Calculated properties

With r2SCAN meta-GGA, we obtain for Co₂Al₃ [I4/mmm, #139] (remark: the magnetic order is undecided) a net magnetic moment of 0.00 μB/atom. With HSE06 hybrid DFT, we obtain for Ca₅Al₂Sb₆ [Pbam, #55] a calculated band gap of 0.65 eV. Experiment gives it an optical gap of 0.65 eV (Ca5Ga2As6 type, optical absorption).